formula; symmetry; system; method; remark; largest shift of a host atom [Å]
Hg3SeTe2; P3m1; neutral O interstitial, 36-atom cell; DFT (r2SCAN); -; 0.644
Ti6Al2P; #189; Al_Ti⁰ defect (14-fold site), periodic cell with 54 atoms; DFT (r2SCAN); -; 0.045
ordered Cd0.25Zn0.75S0.75Se0.25; #156; O_i⁰ defect, periodic cell with 32 atoms; DFT (r2SCAN); -; 0.553
Pd4Cu3Ga; I4/mmm; neutral C interstitial, 32-atom cell; DFT (r2SCAN); -; 0.305
RbTi5Se8; #12; Ti_i⁰ defect, periodic cell with 28 atoms; DFT (r2SCAN); -; 0.449
Hf4ZnN2; #11; N_i⁰ defect, periodic cell with 28 atoms; DFT (r2SCAN); -; 0.369
FrKCl2; R-3m; neutral Li interstitial, 28-atom cell; DFT (r2SCAN); -; 0.680
CaScSb; P4/nmm; neutral Xe interstitial, 24-atom cell; DFT (r2SCAN); -; 0.302
In9SnBi2; #123; Sn_Bi⁰ defect, periodic cell with 24 atoms; DFT (r2SCAN); doubtful: the cells may differ in a second way, such as a distortion that only some of them made, so their differences needn't come from the stated change; 0.513
ordered Cd0.125Hg0.875S0.375Te0.625; #1; V_S⁰ defect (site 2 of 3), periodic cell with 32 atoms; DFT (r2SCAN); -; 2.233
Ta6NbN7; #38; N_i⁰ defect, periodic cell with 28 atoms; DFT (r2SCAN); -; 0.682
NbWS2Se2; Cm; neutral Cu interstitial, 24-atom cell; r2SCAN+D3(BJ); -; 0.167